We ran r²SCAN on CaLa3In12 in P4/mmm and found that its imaginary dielectric function ε_2 (interband only) at 3 eV is 6.7 and its imaginary dielectric function ε_2 (interband only) at 5 eV is 6.9. When ScB2C in Pbam is calculated with r²SCAN, the imaginary dielectric function ε_2 (interband only) at 0.5 eV is 31, the imaginary dielectric function ε_2 (interband only) at 0.75 eV is 23, the imaginary dielectric function ε_2 (interband only) at 1 eV is 15, the imaginary dielectric function ε_2 (interband only) at 1.25 eV is 13, the imaginary dielectric function ε_2 (interband only) at 1.5 eV is 12 and the imaginary dielectric function ε_2 (interband only) at 2 eV is 8.6. We ran r²SCAN on ZrNb2Pd9 in I4/mmm and found that its imaginary dielectric function ε_2 (interband only) at 0.5 eV is 15, its imaginary dielectric function ε_2 (interband only) at 0.75 eV is 13, its imaginary dielectric function ε_2 (interband only) at 1 eV is 19, its imaginary dielectric function ε_2 (interband only) at 1.25 eV is 23, its imaginary dielectric function ε_2 (interband only) at 1.5 eV is 25 and its imaginary dielectric function ε_2 (interband only) at 2 eV is 27. When Ca3Pd3Ag in Cmcm is calculated with r²SCAN, the imaginary dielectric function ε_2 (interband only) at 3 eV is 6.4 and the imaginary dielectric function ε_2 (interband only) at 5 eV is 4.5. We ran r²SCAN on Ni2Pt in Cmcm and found that its imaginary dielectric function ε_2 (interband only) at 0.5 eV is 94, its imaginary dielectric function ε_2 (interband only) at 0.75 eV is 51, its imaginary dielectric function ε_2 (interband only) at 1 eV is 43, its imaginary dielectric function ε_2 (interband only) at 1.25 eV is 39, its imaginary dielectric function ε_2 (interband only) at 1.5 eV is 35 and its imaginary dielectric function ε_2 (interband only) at 2 eV is 23. We ran r²SCAN on MnAuSn2 in P-3m1 and found that its imaginary dielectric function ε_2 (interband only) at 0.5 eV is 75, its imaginary dielectric function ε_2 (interband only) at 0.75 eV is 54, its imaginary dielectric function ε_2 (interband only) at 1 eV is 45, its imaginary dielectric function ε_2 (interband only) at 1.25 eV is 42, its imaginary dielectric function ε_2 (interband only) at 1.5 eV is 43 and its imaginary dielectric function ε_2 (interband only) at 2 eV is 24. We ran r²SCAN on Zn4Ga3 in Immm and found that its imaginary dielectric function ε_2 (interband only) at 3 eV is 8.1 and its imaginary dielectric function ε_2 (interband only) at 5 eV is 1.2. When Ba2MgAg3Zn4 in P-4m2 is calculated with r²SCAN, the imaginary dielectric function ε_2 (interband only) at 0.5 eV is 94, the imaginary dielectric function ε_2 (interband only) at 0.75 eV is 54, the imaginary dielectric function ε_2 (interband only) at 1 eV is 40, the imaginary dielectric function ε_2 (interband only) at 1.25 eV is 29, the imaginary dielectric function ε_2 (interband only) at 1.5 eV is 18 and the imaginary dielectric function ε_2 (interband only) at 2 eV is 8.9. We ran r²SCAN on VRh in Cmmm and found that its imaginary dielectric function ε_2 (interband only) at 0.5 eV is 31, its imaginary dielectric function ε_2 (interband only) at 0.75 eV is 46, its imaginary dielectric function ε_2 (interband only) at 1 eV is 56, its imaginary dielectric function ε_2 (interband only) at 1.25 eV is 47, its imaginary dielectric function ε_2 (interband only) at 1.5 eV is 45 and its imaginary dielectric function ε_2 (interband only) at 2 eV is 39. When AcPaPt2Ge2 in P-3m1 is calculated with r²SCAN, the imaginary dielectric function ε_2 (interband only) at 0.5 eV is 30, the imaginary dielectric function ε_2 (interband only) at 0.75 eV is 40, the imaginary dielectric function ε_2 (interband only) at 1 eV is 29, the imaginary dielectric function ε_2 (interband only) at 1.25 eV is 25, the imaginary dielectric function ε_2 (interband only) at 1.5 eV is 21 and the imaginary dielectric function ε_2 (interband only) at 2 eV is 21. We ran r²SCAN on Y3Mg2AgAu3 in Amm2 and found that its imaginary dielectric function ε_2 (interband only) at 0.5 eV is 89, its imaginary dielectric function ε_2 (interband only) at 0.75 eV is 48, its imaginary dielectric function ε_2 (interband only) at 1 eV is 33, its imaginary dielectric function ε_2 (interband only) at 1.25 eV is 22, its imaginary dielectric function ε_2 (interband only) at 1.5 eV is 15 and its imaginary dielectric function ε_2 (interband only) at 2 eV is 18. We ran r²SCAN on Y3NiIr2Al3 in P-62m and found that its imaginary dielectric function ε_2 (interband only) at 3 eV is 16 and its imaginary dielectric function ε_2 (interband only) at 5 eV is 6.9.